Within r2SCAN, an O atom (bonded to 1 In, 1 Ga and 1 Zn; to 1 In, 1 Ga and 2 Zn without the defect; 2.22 Å from the defect) at an O vacancy holding one H (charge +1; as H on metal; the missing O was bonded to 2 In and 1 Ga; nearest metals In at 2.0 Å, Ga at 2.0 Å, In at 2.1 Å, Ga at 3.0 Å and In at 3.5 Å) in low-density amorphous structure of InGaZnO$_{4}$ at 5.24 grams per cubic centimetre (remark: not checked against measurements; a learned potential made the glass; without the cell's charged background, about 0.2 eV higher per unit of positive charge; with the core hole its sign may differ) is found to have an initial-state O 1s binding-energy shift (relative to its element's mean in the defect-free film) of -0.18 eV and an initial-state O 1s binding-energy shift (relative to the same atom without the defect) of -0.18 eV.